r²SCAN run on Y2Zr4Ga3N3 [C2/c] finished: Ga 4p electron count per atom (filled states) = 2.3, EF-referenced center of mass of the occupied Ga 4p partial DOS = -2.60 eV, N 2p electron count per atom (filled states) = 4.0, EF-referenced center of mass of the occupied N 2p partial DOS = -4.89 eV
r²SCAN run on WNi2Ir [Pmmn] finished: W 5d electron count per atom (filled states) = 5.0, EF-referenced center of mass of the occupied W 5d partial DOS = -3.73 eV, Ni 3d electron count per atom (filled states) = 8.8, EF-referenced center of mass of the occupied Ni 3d partial DOS = -2.29 eV, Ir 5d electron count per atom (filled states) = 7.9, EF-referenced center of mass of the occupied Ir 5d partial DOS = -4.01 eV
r²SCAN+rVV10 run on C6H15BaO13P3 [P-1] finished: P 3p electron count per atom (filled states) = 1.3, occupied P 3p band centre relative to the VBM = -5.48 eV, O 2p electron count per atom (filled states) = 5.0, occupied O 2p band centre relative to the VBM = -3.06 eV
r²SCAN run on La2CoAuC [P4/mmm] finished: Au 5d electron count per atom (filled states) = 9.6, EF-referenced center of mass of the occupied Au 5d partial DOS = -4.89 eV, C 2p electron count per atom (filled states) = 3.3, EF-referenced center of mass of the occupied C 2p partial DOS = -2.99 eV
r²SCAN+rVV10 run on AgCuSbTe3 [P21/m] finished: Sb 5p electron count per atom (filled states) = 2.9, Te 5s electron count per atom (filled states) = 1.9, EF-referenced center of mass of the occupied Te 5s partial DOS = -11.30 eV, Te 5p electron count per atom (filled states) = 4.4, EF-referenced center of mass of the occupied Te 5p partial DOS = -2.87 eV
r²SCAN run on Fe3NiRh12 [P4/mmm] finished: Fe 3d electron count per atom (filled states) = 6.4, EF-referenced center of mass of the occupied Fe 3d partial DOS = -3.66 eV, Ni 3d electron count per atom (filled states) = 8.7, EF-referenced center of mass of the occupied Ni 3d partial DOS = -2.22 eV, Rh 4d electron count per atom (filled states) = 8.2, EF-referenced center of mass of the occupied Rh 4d partial DOS = -2.91 eV
r²SCAN run on HfCu9In2 [R-3m] finished: Hf 5d electron count per atom (filled states) = 3.1, EF-referenced center of mass of the occupied Hf 5d partial DOS = -2.56 eV, Cu 3d electron count per atom (filled states) = 9.7, EF-referenced center of mass of the occupied Cu 3d partial DOS = -3.19 eV, In 5s electron count per atom (filled states) = 1.2, EF-referenced center of mass of the occupied In 5s partial DOS = -6.04 eV
r²SCAN run on La6Au2CN [P21/c] finished: C 2p electron count per atom (filled states) = 3.1, EF-referenced center of mass of the occupied C 2p partial DOS = -1.47 eV, N 2p electron count per atom (filled states) = 4.0, EF-referenced center of mass of the occupied N 2p partial DOS = -2.81 eV
r²SCAN run on SrMg3GeN4 [Cm] finished: Ge 4s electron count per atom (filled states) = 1.0, occupied Ge 4s band centre relative to the VBM = -10.29 eV, Ge 4p electron count per atom (filled states) = 1.3, occupied Ge 4p band centre relative to the VBM = -4.13 eV, N 2p electron count per atom (filled states) = 4.8, occupied N 2p band centre relative to the VBM = -2.06 eV
r²SCAN run on La5Ru3Zn2 [I213] finished: Zn 3d electron count per atom (filled states) = 9.9, EF-referenced center of mass of the occupied Zn 3d partial DOS = -7.13 eV
r²SCAN run on Ba2CuZn6Al [R-3m] finished: Al 3p electron count per atom (filled states) = 3.6, EF-referenced center of mass of the occupied Al 3p partial DOS = -2.36 eV
r²SCAN+rVV10 run on C3H6CdO6 [C2/c] finished: O 2p electron count per atom (filled states) = 4.9, occupied O 2p band centre relative to the VBM = -3.23 eV
r²SCAN+rVV10 run on Co2MnTe3 [P21/m] finished: Te 5p electron count per atom (filled states) = 4.4, EF-referenced center of mass of the occupied Te 5p partial DOS = -3.20 eV
r²SCAN run on V12AlSb3 [Pmmm] finished: V 3d electron count per atom (filled states) = 4.1, EF-referenced center of mass of the occupied V 3d partial DOS = -1.38 eV, Al 3p electron count per atom (filled states) = 2.6, EF-referenced center of mass of the occupied Al 3p partial DOS = -2.43 eV, Sb 5s electron count per atom (filled states) = 1.4, EF-referenced center of mass of the occupied Sb 5s partial DOS = -10.88 eV
r²SCAN run on PtCu2Au [Cmmm] finished: Pt 5d electron count per atom (filled states) = 9.2, EF-referenced center of mass of the occupied Pt 5d partial DOS = -2.89 eV, Cu 3d electron count per atom (filled states) = 9.8, EF-referenced center of mass of the occupied Cu 3d partial DOS = -2.36 eV, Au 5d electron count per atom (filled states) = 9.7, EF-referenced center of mass of the occupied Au 5d partial DOS = -4.76 eV
r²SCAN run on Ta2NbAl2 [P4/mbm] finished: Ta 5d electron count per atom (filled states) = 4.1, EF-referenced center of mass of the occupied Ta 5d partial DOS = -1.94 eV, Nb 4d electron count per atom (filled states) = 4.2, EF-referenced center of mass of the occupied Nb 4d partial DOS = -1.75 eV, Al 3p electron count per atom (filled states) = 2.3, EF-referenced center of mass of the occupied Al 3p partial DOS = -2.90 eV
r²SCAN run on La2NiPd3Ga2 [P3m1] finished: Pd 4d electron count per atom (filled states) = 9.2, EF-referenced center of mass of the occupied Pd 4d partial DOS = -3.52 eV, Ga 4s electron count per atom (filled states) = 1.2, EF-referenced center of mass of the occupied Ga 4s partial DOS = -6.92 eV, Ga 4p electron count per atom (filled states) = 2.2, EF-referenced center of mass of the occupied Ga 4p partial DOS = -2.83 eV
r²SCAN run on NiNb4C2S4 [P2/m] finished: Ni 3d electron count per atom (filled states) = 8.6, EF-referenced center of mass of the occupied Ni 3d partial DOS = -2.89 eV, Nb 4d electron count per atom (filled states) = 4.0, C 2p electron count per atom (filled states) = 3.2, EF-referenced center of mass of the occupied C 2p partial DOS = -4.69 eV, S 3p electron count per atom (filled states) = 4.5
r²SCAN run on PtZn2Ga [P63/mmc] finished: Ga 4p electron count per atom (filled states) = 2.8, EF-referenced center of mass of the occupied Ga 4p partial DOS = -3.97 eV
r²SCAN run on ThPt2B2C [I4/mmm] finished: Th 6d electron count per atom (filled states) = 2.4, EF-referenced center of mass of the occupied Th 6d partial DOS = -3.76 eV, Th 5f electron count per atom (filled states) = 0.6, EF-referenced center of mass of the occupied Th 5f partial DOS = -2.36 eV, Pt 5d electron count per atom (filled states) = 8.7, EF-referenced center of mass of the occupied Pt 5d partial DOS = -4.61 eV
r²SCAN run on CoRh2Ir [Pmmm] finished: Co 3d electron count per atom (filled states) = 7.6, EF-referenced center of mass of the occupied Co 3d partial DOS = -2.71 eV, Rh 4d electron count per atom (filled states) = 8.2, EF-referenced center of mass of the occupied Rh 4d partial DOS = -3.23 eV, Ir 5d electron count per atom (filled states) = 7.8, EF-referenced center of mass of the occupied Ir 5d partial DOS = -3.76 eV
r²SCAN run on Ce2Sc2Si2C [I4/mmm] finished: Ce 5d electron count per atom (filled states) = 2.0, Ce 4f electron count per atom (filled states) = 1.2, EF-referenced center of mass of the occupied Ce 4f partial DOS = -0.26 eV, Sc 3d electron count per atom (filled states) = 1.7, Si 3p electron count per atom (filled states) = 3.2, EF-referenced center of mass of the occupied Si 3p partial DOS = -1.72 eV
r²SCAN+rVV10 run on Sr2MnHfSe5 [Cmc21] finished: Mn 3d electron count per atom (filled states) = 5.4, occupied Mn 3d band centre relative to the VBM = -2.45 eV, Hf 5d electron count per atom (filled states) = 2.6, Se 4p electron count per atom (filled states) = 5.0, occupied Se 4p band centre relative to the VBM = -2.30 eV
r²SCAN run on LaAg3Ga [Cm] finished: Ga 4s electron count per atom (filled states) = 1.3, EF-referenced center of mass of the occupied Ga 4s partial DOS = -6.51 eV, Ga 4p electron count per atom (filled states) = 2.6, EF-referenced center of mass of the occupied Ga 4p partial DOS = -2.32 eV
r²SCAN run on Ca2Cu4Ga3Ge [P-4m2] finished: Ge 4s electron count per atom (filled states) = 1.5, EF-referenced center of mass of the occupied Ge 4s partial DOS = -8.58 eV, Ge 4p electron count per atom (filled states) = 3.3, EF-referenced center of mass of the occupied Ge 4p partial DOS = -3.21 eV
r²SCAN run on LaFeNiSi2 [I-4m2] finished: Ni 3d electron count per atom (filled states) = 8.9, EF-referenced center of mass of the occupied Ni 3d partial DOS = -2.13 eV, Si 3p electron count per atom (filled states) = 3.1, EF-referenced center of mass of the occupied Si 3p partial DOS = -3.11 eV
r²SCAN run on Ca3LaRh2 [C2/m] finished: La 5d electron count per atom (filled states) = 2.3, EF-referenced center of mass of the occupied La 5d partial DOS = -2.07 eV, La 4f electron count per atom (filled states) = 0.2, EF-referenced center of mass of the occupied La 4f partial DOS = -1.71 eV, Rh 4d electron count per atom (filled states) = 8.7, EF-referenced center of mass of the occupied Rh 4d partial DOS = -1.99 eV
r²SCAN run on La3O2N [Fddd] finished: La 5d electron count per atom (filled states) = 1.6, EF-referenced center of mass of the occupied La 5d partial DOS = -3.11 eV, La 4f electron count per atom (filled states) = 0.2, EF-referenced center of mass of the occupied La 4f partial DOS = -2.99 eV, O 2p electron count per atom (filled states) = 4.8, EF-referenced center of mass of the occupied O 2p partial DOS = -5.11 eV
r²SCAN run on ScCo2Ga [P4/mmm] finished: Sc 3d electron count per atom (filled states) = 2.1, EF-referenced center of mass of the occupied Sc 3d partial DOS = -2.43 eV, Co 3d electron count per atom (filled states) = 7.9, EF-referenced center of mass of the occupied Co 3d partial DOS = -2.12 eV, Ga 4s electron count per atom (filled states) = 1.2, EF-referenced center of mass of the occupied Ga 4s partial DOS = -7.30 eV
r²SCAN run on K4U5O15(TeO3)2 [P-1] finished: K 3p electron count per atom (filled states) = 6.0, occupied K 3p band centre relative to the VBM = -11.56 eV, U 6d electron count per atom (filled states) = 1.7, occupied U 6d band centre relative to the VBM = -3.44 eV, U 5f electron count per atom (filled states) = 2.5, occupied U 5f band centre relative to the VBM = -2.03 eV
r²SCAN run on Ti8N5 [P-4m2] finished: Ti 3d electron count per atom (filled states) = 2.7, EF-referenced center of mass of the occupied Ti 3d partial DOS = -2.59 eV, N 2p electron count per atom (filled states) = 4.2, EF-referenced center of mass of the occupied N 2p partial DOS = -5.46 eV
r²SCAN run on ZnBeSi2N4 [I-4] finished: Zn 3d electron count per atom (filled states) = 9.9, occupied Zn 3d band centre relative to the VBM = -4.93 eV, Si 3p electron count per atom (filled states) = 1.1, occupied Si 3p band centre relative to the VBM = -4.55 eV, N 2p electron count per atom (filled states) = 4.5, occupied N 2p band centre relative to the VBM = -3.14 eV